With transition-state theory on rev-vdW-DF2//r²SCAN+rVV10 (no better than guessing on published processes), we obtain for the initial uptake of tetrakis(dimethylamido)titanium after the inhibitor aniline (100 Pa; a layer with a one-molecule gap in each cell wherever it stays) on clean Ru(0001) vs. amorphous SiO₂ with 4.1 OH/nm² (precursor at 10 Pa) (remark: this method missed its lab check on sticking probabilities; first steps on ideal surfaces, not a film's selectivity; one patch of a glass that a learned potential made; the slab has a lower form; this approach missed its lab check on selectivity; uptake on Ru(0001) may be too high; uptake on SiO2 may be too high) a log10 of the uptake rate ratio of Ru(0001) to SiO₂ at 150 °C of 0.0, a log10 of the uptake rate ratio of Ru(0001) to SiO₂ at 250 °C of 0.4 and a log10 of the uptake rate ratio of Ru(0001) to SiO₂ at 350 °C of 1.8.